First-principles data

| crystal | space group | functional | remark | result |
|---|---|---|---|---|
| RbTcF8 | P4/nmm | r2SCAN meta-GGA | - | specific heat cv at 298 K 0.591 J/g·K |
| trigonal Ag2ThP2 | P-3m1 | r2SCAN meta-GGA | without LO-TO splitting | ω_max(Γ) 290 cm-1 |